Calculated properties

[r2SCAN with HSE06 band edges + a polaron self-interaction correction] indium gallium zinc oxide (R3m, No. 160), point defect La(Ga) (remark: such peaks were too low in GaN): emission peak if radiative (electron capture at charge +1) = 1.28 eV